First-principles data

HSE06 gives PbCuScS$_{3}$ [Cmcm] a computed band gap E$_{g}$ of 2.05 eV.

HSE06 gives Zn$_{2}$SbBF$_{4}$ [Pna2$_{1}$] a computed band gap E$_{g}$ of 3.45 eV.

HSE06 predicts that Ag$_{2}$PdCl$_{4}$ (silver tetrachloropalladate) [Cmce] has a computed band gap E$_{g}$ of 2.33 eV.

r2SCAN predicts that PbPo$_{6}$Te$_{2}$ [P4/nmm] (non-spin-polarized) has a computed band gap E$_{g}$ of 0.00 eV.

r2SCAN+rVV10 predicts that Na$_{3}$BN$_{2}$ [P4$_{2}$/mnm] has a computed band gap E$_{g}$ of 1.92 eV.

r2SCAN predicts that NbBeSi [P6$_{3}$/mmc] has a computed band gap E$_{g}$ of 0.00 eV.

HSE06 gives KNbO$_{3}$ (potassium niobate) [R$\bar{3}$] a computed band gap E$_{g}$ of 5.50 eV.

optB86b-vdW gives Cu$_{5}$AuI$_{6}$ [C222] a computed band gap E$_{g}$ of 0.91 eV.